Simulation summary

With r2SCAN meta-GGA, we obtain for LaRhIrGa2 (No. 119) a resistivity × MFP, worst axis of 23.7 ×10⁻¹⁶ Ω m².